Ta6InBi in Pm-3, no. 200 by DFT (r2SCAN) => density of electronic states g(E) within roughly 0.2 eV on either side of the Fermi level 1.105 states/eV per atom
Ti2TaIr in P4_2/mmc, no. 131 by DFT (r2SCAN) => cell volume per atom 16.1 A^3/atom
Sr4Sc2C in I41/amd, at 3 GPa by DFT (r2SCAN) => ΔV/V0 -11.02 %
MnFeCoNi in I-4m2 by DFT (PBEsol) => longitudinal wave velocity of the polycrystalline aggregate 6.822 km/s, S-wave velocity of the polycrystalline material 3.863 km/s, Debye temperature (elastic) 586.7 K